Calculated properties

formula, symmetry, system, theory, remark, result
corundum (Al2O3), -, "point defect Pb_Al, charge -1, atom: Pb with 6 O at 2.19 to 2.47 Å, part of the defect", PBEsol ΔSCF on r²SCAN geometries, "such values missed their lab check, which had only other elements; the frozen core may make Pb's shifts too large", Pb 4f core-level binding energy shift relative to substitutional Pb on the Al site in charge state +1 -2.61 eV
β-Si3N4, P63/m, "Pb on Si's site, charge -2, atom: Pb with 4 N at 2.23 to 2.59 Å, part of the defect", HSE06 ΔSCF on r²SCAN geometries, "such values missed their lab check, which had only other elements; the frozen core may make Pb's shifts too large", Pb 4f core-level binding energy shift relative to substitutional Pb on the Si site in charge state 0 -2.16 eV